Task: estimate the r2SCAN meta-GGA result for interstitial O in Nb2N (P-31m) (most stable site, O next to 6 Nb and 2 N).
Answer: O vibrational energy ħω (lowest of three modes, frozen host lattice) 49 meV, O vibrational energy ħω (middle of three modes, frozen host lattice) 49 meV and vibrational quantum hν of O in a rigid host (stiffest of three modes) 63 meV